Computed values

We ran RPBE//rev-vdW-DF2 on the reaction SiH2* → SiH* + H* on Si-terminated TaSi2(10-12) and found that its transition-state energy relative to the adsorbed reactant is 0.03 eV.
We ran LDA on r2SCAN geometries on slip by [001] on (100) in niobium (Nb) in Im3̄m (remark: not checked against measurements) and found that its γ_us (normal relaxation only) is 2122 mJ/m².
We ran r2SCAN-D4//ωB97X-D3(BJ) on the electron-attachment-induced fragmentation of vapor-phase TiCl₄(OH₂) into TiCl₃(OH₂)⁻ and neutral Cl (remark: not checked against measurements) and found that its 0 K thermochemical limit for the reaction is 2.11 eV.
When the aqueous-phase reaction between HF and Ge(OH)₄ forming H₂O and GeF(OH)₃ (undissociated species, c = 1 mol/L, pure H2O as implicit solvent only) is calculated with DLPNO-CCSD(T)/CBS//B3LYP-D4 plus ωB97M-V/SMD solvation (remark: checked against only a few measurements; the continuum hydrates HF too weakly), the free energy of reaction ΔG_r (T = 25 °C) is -18.6 kJ mol⁻¹.